Compound & Symmetry & System & Method & Volume [Å³ per atom] \\
\hline
ScLuLa$_{6}$O$_{2}$ & Fm$\bar{3}$m, #225 & under biaxial strain of +0.5% in the (001) plane & r2SCAN+D3(BJ) & 26.9 \\
Sr2ZnSe2F2 & P-4m2 & - & DFT-r2SCAN & 20.7 \\
KNCO & R3m, #160 & - & DFT-HSE06 & 20.4 \\
Pt$_{2}$TiSe$_{6}$ & P$\bar{3}$m1, #164 & under 6 GPa & rev-vdW-DF2 & 19.7 \\
Al$_{4}$Cu$_{2}$Rh & R$\bar{3}$m, #166 & - & SevenNet-l3i5 (machine-learned potential) & 14.6 \\
AlAgNiZr & P$\bar{3}$m1, #164 & - & BEEF-vdW & 17.0 \\
AlRbAsH & P3m1, #156 & - & DFT-PBEsol & 22.5 \\
BiYK$_{2}$S$_{4}$ & P2/m, #10 & - & mBEEF & 26.9 \\